Calculated properties

The screw-oriented perfect dislocation in InAs (F-43m, cubic) (Burgers vector 1/2⟨110⟩, line along ⟨110⟩, core structure: glide set, reconstructed with a double period, dipole array with cores 21 Å apart) was studied in r2SCAN meta-GGA (remark: not checked against measurements), where its shortest In-As bond (at the core) equals 2.60 Å, its longest In-As bond (at the core) equals 2.79 Å, its As-As bond length (at the core) equals 2.54 Å and its In-In bond length (at the core) equals 2.95 Å.